First-principles data

DFT (r2SCAN) gives Ba1 C1 F1 (C2/m) an enthalpy of formation of -2.17 eV per atom.
DFT (LDA) gives ordered CdSe0.5Te0.5 (Pmmn) (remark: doubtful: it includes the strain energy of another functional's geometry) an enthalpy of formation of -0.29 eV per atom.
SG4 gives As1 Ba3 Be3 H3 P2 (R3) (remark: doubtful: it includes the strain energy of another functional's geometry) an enthalpy of formation of -0.68 eV per atom.
WC predicts that MgCu2SiS2Se2 (C2) has an enthalpy of formation of -0.63 eV per atom.
hybrid DFT (HSE06) gives Ge1 La1 Mo1 N1 (P4/nmm) an enthalpy of formation of -0.72 eV per atom.
DFT (r2SCAN) predicts that Hf1 S4 Se2 Sn2 (P-3m1) (remark: doubtful: it includes the strain energy of another functional's geometry) has an enthalpy of formation of -0.90 eV per atom.
DFT (r2SCAN) gives VMn2 (C2/m) (remark: doubtful) an enthalpy of formation of -0.09 eV per atom.
DFT (PBEsol) gives K2 O8 Pb1 Se2 (R-3m) an enthalpy of formation of -1.27 eV per atom.
DFT (r2SCAN) gives Ga1 P1 Sc2 (R-3m) an enthalpy of formation of -1.08 eV per atom.
SevenNet-0+D3(BJ) (machine-learned potential) gives Pt1 S6 Sn1 Ti1 (R3) (remark: doubtful: it relaxed to a cell whose proportions differ from the given one's by over 8%) an enthalpy of formation of -0.78 eV per atom.
DFT (LDA) predicts that AcAgOSe (P4/nmm) has an enthalpy of formation of -2.16 eV per atom.
DFT (PBEsol) predicts that Mg5ZnTeS2Se3 (P1) has an enthalpy of formation of -1.11 eV per atom.
DFT (r2SCAN) gives Cd2CuInS4 (I-42m) an enthalpy of formation of -0.73 eV per atom.
DFT (r2SCAN) gives Au1 Cl2 I1 Rb4 (P2/m) an enthalpy of formation of -1.63 eV per atom.
r2SCAN-L predicts that C1 In1 Zr3 (Pm-3m) has an enthalpy of formation of -0.61 eV per atom.
hybrid DFT (HSE06) predicts that InAl4P3Sb2 (R3m) (remark: doubtful: it includes the strain energy of another functional's geometry) has an enthalpy of formation of -0.42 eV per atom.
MACE-MPA-0+D3(BJ) (machine-learned potential) gives Hf1 I6 O3 Th2 (Cm) an enthalpy of formation of -2.39 eV per atom.
hybrid DFT (HSE06) predicts that Ti2CO (P4/mmm) has an enthalpy of formation of -1.79 eV per atom.
WC gives TaV5Sn6 (Immm) (remark: doubtful: it includes the strain energy of another functional's geometry) an enthalpy of formation of -0.02 eV per atom.
DFT (PBEsol) gives Ge3 Pb11 (R3m) an enthalpy of formation of 0.32 eV per atom.
optB88-vdW predicts that C4 Si3 Ta1 (P3m1) (remark: doubtful: it includes the strain energy of another functional's geometry) has an enthalpy of formation of -0.10 eV per atom.
DFT (LDA) gives Ag1 Hg2 In1 Te4 (I-42m) an enthalpy of formation of -0.17 eV per atom.
r2SCAN+rVV10 predicts that ZrNbO4F (P2221) (remark: doubtful: it includes the strain energy of another functional's geometry) has an enthalpy of formation of -3.32 eV per atom.
DFT (r2SCAN) gives Zr4NiSi (I422) an enthalpy of formation of -0.53 eV per atom.
r2SCAN+rVV10 gives Zn2PCl2 (C2/m) (remark: doubtful: it includes the strain energy of another functional's geometry) an enthalpy of formation of -0.90 eV per atom.
DFT (r2SCAN) predicts that monoclinic Y2O3 has an enthalpy of formation of -3.85 eV per atom. Measurements on Y2O3 (C) find a formation enthalpy of -3.9494 eV/atom (298 K).
DFT (r2SCAN) predicts that Li1 Se1 Te1 Y1 (R3m) has an enthalpy of formation of -1.75 eV per atom.
r2SCAN+rVV10 predicts that Hf2Ti3VN6 (P-3m1) has an enthalpy of formation of -1.84 eV per atom.
hybrid DFT (HSE06) predicts that Au2 Li2 O4 Pb1 Sn1 (C2) has an enthalpy of formation of -0.98 eV per atom.
hybrid DFT (HSE06) gives HfZr2Co6Sn3 (Immm) an enthalpy of formation of -0.55 eV per atom.
DFT (LDA) gives Ir1 Sc2 Ti3 (R-3m) (remark: doubtful: it includes the strain energy of another functional's geometry) an enthalpy of formation of -0.28 eV per atom.
DFT (PBEsol) predicts that W3N (P6322) has an enthalpy of formation of -0.14 eV per atom.